Simulation summary

According to PBE0-D3(BJ), gaseous AlCpI2 has a closest aluminum-carbon contact between central atom and ligand of 2.214 Å, a longest Al-C bond length from the central atom to a ligand of 2.234 Å, a distance from the Al center to the coordinated I atom of 2.517 Å, an intrinsic atomic orbital (IAO) charge on the central Al of 0.78 e and a net Bader charge on the Al center of 2.27 e.
According to PBE0-D3(BJ), gaseous AlMe2Ph has a closest Al-C separation between the central atom and its ligands of 1.953 Å, a longest Al-C bond length, centre to ligand of 1.956 Å, an IAO charge on the central Al of 1.13 e and a net Bader charge on the Al center of 2.30 e.
At the PBE0-D3(BJ) level, gaseous AlMe2(nBu) shows a closest Al-C separation between the central atom and its ligands of 1.962 Å, a longest Al-C bond length, centre to ligand of 1.970 Å, an IAO charge on the central Al of 1.12 e and a net Bader charge on the Al center of 2.30 e.
According to ωB97X-D3(BJ), gaseous AlMe3(AsH3)⁺ (doublet, cation of: (arsine)trimethylaluminium) has a shortest Al–C bond length (central atom to ligand) of 1.930 Å, a center-to-ligand d_max(Al–C) of 2.339 Å, an aluminum–arsenic distance of 2.569 Å, a θ_min(As–Al–C) of 97 °, a maximum As–Al–C valence angle of 106 ° and a smallest C–Al–C valence angle of 100 °.